Compound	Symmetry	System	Method	Remark	Result
thermal ALD of Ir on Ir(111) from Ir(CH2CHCHCH2)Cp, then O3	-	doses: 10 Pa for 2 s then 100 Pa for 10 s, with 5 s purges	a mean-field microkinetic model on optB88-vdW//rev-vdW-DF2 (worse than guessing on published processes)	this model missed its lab check; the model has no sink for the precursor's carbon, so any that stays limits growth; saturation is unsure, as dense layers rebuild the surface; self-limited growth	net growth per cycle (GPC) of Ir at 300 °C 1.9 atoms/nm²
SiN:H (amorphous, H content 20 at.%, model Si44N62H26)	-	one NO molecule, at the limiting aperture of a single model cell, centered 1.28 Å from the closest atom of the undeformed glass, with a nearest contact of 2.04 Å from diffusant O to network H	r2SCAN on r2SCAN+rVV10 geometries	not checked against measurements; the glass is a bond-switching model; the search can miss sites where the gas takes an electron or reacts; for the intact gas, which may also react with the glass; the gas reacts beyond the saddle	bottleneck energy of the easiest permeation path through the glass, relative to the permeant in vacuum 2.88 eV; diffusion barrier (highest point on the lowest-barrier path through the glass, relative to the lowest-energy site) 3.10 eV
bond-breaking step HCOOH* → CHOH* + O* on oxygen-precovered molybdenum (110), 6.2 O nm⁻²	-	surface cell area 1.12 nm²	harmonic transition-state theory on rev-vdW-DF2	this method missed its lab check on clean surfaces' barriers; the barrier may be too high, as the path starts above the reactants' lowest state; any barrier to entering the layer is left out	base-10 logarithm of the reaction probability per incident gas molecule at 300 °C, if not blocked by the layer 0.0
amorphous In-Ga oxide (In:Ga = 3:1)	-	Ga atom (bonded to 5 O; 2.67 Å from the defect) at an O vacancy holding one H (charge +1; as H on metal; the missing O was bonded to 1 In and 2 Ga; nearest metals Ga at 2.1 Å, In at 2.3 Å, Ga at 2.7 Å, Ga at 3.3 Å and In at 3.5 Å)	DFT (r2SCAN)	such values missed their lab check; a learned potential made the glass	gallium-71 quadrupolar coupling C_Q 33.9 MHz; electric-field-gradient (EFG) asymmetry η 0.28
SiO2/Si(001) (model 3)	-	Si atom (bonded to 1 F at 1.59 Å, 1 O at 1.62 Å and 2 Si at 2.33 to 2.36 Å; bonded to the added F; 0.8 Å into the Si from the interface) at a Si dangling bond (backed by two Si and one O) with added F (charge 0; 0.2 Å into the Si from the interface) in a stack	r2SCAN ΔSCF on HSE06 geometries	atoms' shifts narrowly missed their lab check; one small model of the interface; the frozen core made Si's shifts 12% too large in test molecules	Si 2p core-level binding-energy shift ΔE_B from the average peak position inside the pristine silicon 2.02 eV
bare W(110)	-	bis(tert-butylimido)bis(dimethylamido)molybdenum adsorbed on a full inhibitor layer of trimethoxy(propyl)silane (bound by Si(nPr)(OMe)3 → SiC5H13O2* + CH2O* + ½ H2; 2.0 per nm²), 1.48 nm² cell	transition-state theory on r2SCAN+rVV10	not checked against measurements; with estimated vibrations	Arrhenius desorption activation energy of the intact molecule at 250 °C 0.78 eV; log10 A (s⁻¹), molecular desorption, 250 °C 19.7; lg(k_des/s⁻¹), molecular desorption, T = 150 °C 10.4; lg(k_des/s⁻¹), molecular desorption, T = 250 °C 12.2
diamond (C)	-	Cu on a lattice site, charge +1, spin 1, about C3v symmetry, nucleus: C with 4 C at 1.53 to 1.55 Å, 3.86 Å from the atom with the most spin, mean of 3 alike	r2SCAN on HSE06 geometries	in a test radical the isotropic part was over 25% off the all-electron value	carbon-13 contact hyperfine coupling 10.9 MHz; axial component b of the carbon-13 hyperfine tensor (A∥ = a + 2b) 2.02 MHz
L10 PtZn	-	-	r2SCAN + SOC + Boltzmann transport	the same calculation in r2SCAN missed its lab check	electrical resistivity due to phonon scattering at 295 K, current along a 4.03 uOhm cm; c-axis phonon-limited resistivity at 295 K 2.85 uOhm cm; orientationally averaged phonon-limited resistivity at 295 K 3.54 uOhm cm
β-Ga2O3	C2/m	N-for-O substitution, charge 0, spin 1/2, on the O site with 3 Ga at a mean 1.87 Å, about Cs symmetry, nucleus: Ga with 5 O at 1.95 to 2.11 Å and 1 N at 1.96 Å, 1.96 Å from the atom with the most spin	PBEsol on HSE06 geometries	-	C_Q(⁶⁹Ga) -23.3 MHz; Voronoi atomic spin population ρ -0.003 electrons
rutile TiO2 supercell (8 formula units) with 1 Al substituting for Ti and 1 F for O	-	lowest-energy config. found, (001) film, ε_biaxial = -2%, SG Cm, ideal rutile axes a ≤ b	DFT (LDA)	the same calculation in r2SCAN+rVV10 missed its lab check; r2SCAN+rVV10 missed a lab check of how strain shifts anatase's soft mode; undoped rutile TiO2 comes out much too soft	a-axis soft-mode frequency 63 1/cm; soft-mode frequency along the b axis 63 1/cm; soft-mode frequency ω_s in the c direction 126 1/cm; fraction of the a-axis ionic permittivity due to the soft mode 0.16; fractional soft-mode contribution to ε_ion along b 0.16; soft-mode fraction of the ionic dielectric constant along c 0.49
MoSi2	I4/mmm	randomly distributed substitutional Si on Mo sites, 3.2 defects per 100 lattice sites, i.e. 10% of the Mo sublattice	LDA on PBEsol geometries	-	density of states at the Fermi level 0.24 states/(eV atom)
gaseous Hf(CH2SiMe3)Cl3	-	name: trichloro(trimethylsilylmethyl)hafnium	ωB97M-V//ωB97X-D3(BJ)	-	C 2p component of the MO emptied upon vertical ionization 72 %; Hf 5d component of the MO emptied upon vertical ionization 10 %; Si 3p component of the MO emptied upon vertical ionization 5 %; r_rms of the orbital vacated on vertical ionisation 2.0 Å
Hf0.5Zr0.5O2:Sc (Pca2₁, 6.25% cation-site substitution, 1.56% of O sites vacant for charge balance)	-	(001) film, -3% biaxial strain, Hf15Zr15Sc2O63 SQS cell, single domain, axis 1 = long axis, axis 3 ∥ P (fluorite reference)	DFT (LDA)	not checked against measurements; functionals disagree widely	piezoelectric tensor element e33 -0.49 C/m2
wurtzite-type Ga0.75Sc0.25N with lanthanum substituted on 12.5% of the cation sites	-	fully relaxed Ga30Sc12La6N48 supercell, one special quasi-random structure	r2SCAN+rVV10	-	average AIM (Bader) charge of Ga 1.61 e; average AIM (Bader) charge of La 1.84 e; average AIM (Bader) charge of Sc 1.89 e; average AIM (Bader) charge of N -1.71 e
gas-phase dissociative electron attachment e⁻ + CH3CF=CH2 → CH2=CF⁻ + CH3	-	parent molecule: 2-fluoropropene	CCSD(T)//ωB97X-D3(BJ)	not checked against measurements	E_th (thermochemical, 0 K) 3.00 eV
methylated amorphous SiO2 (a model of SiOCH), with 2.8 Si-CH3 and 1.4 OH per nm²	-	reaction O-[C3H9Si]* + Ru(acac)2(CO)2 → O-Ru(acac)(CO)2* + [C3H9Si]acac (Ru(acac)2(CO)2 = bis(acetylacetonato)dicarbonylruthenium) at a full inhibitor layer of (dimethylamino)trimethylsilane (bound by SiMe3(NMe2) + H* → SiC3H9* + C2H7N; 0.7 per nm²), 1.45 nm² cell	r2SCAN+rVV10	one patch of a glass that a learned potential made; the slab may have a lower form	atoms-in-molecules (AIM) charge of the reacting Si atom at the transition state 2.98 e; atoms-in-molecules (AIM) charge of the reacting Ru atom at the transition state 1.42 e